Calculated properties

Calculations on La5C2I9 (P-1) with r2SCAN+rVV10 yield a computed electronic band gap of 1.55 eV.
Calculations on Ga3PtTa2 (P63/mmc) with r2SCAN yield a computed electronic band gap of 0.00 eV.
With HSE06, we obtain for Ba3LuS6Y (R-3c) a computed electronic band gap of 3.20 eV.
Calculations on C17H13NO5 (P-1) with HSE06 yield a computed electronic band gap of 2.74 eV.
When VMoO5 (P4/n) is measured, the optical gap is 0.9 eV (direct allowed extrapolation, lower of two edges, photoacoustic spectroscopy). Calculations on VMoO5 (P4/n) with HSE06 yield a computed electronic band gap of 3.15 eV.
Calculations on SrTeO3·H2O (P21/c) with HSE06 yield a computed electronic band gap of 5.21 eV.
In experiments on MgO (rock-salt, Fm-3m), the band gap is 7.8 eV (approximate). With HSE06, we obtain for B4 MgO a computed electronic band gap of 5.15 eV.
Calculations on CGeMgSc2 (P4/mmm) with HSE06 yield a computed electronic band gap of 0.00 eV.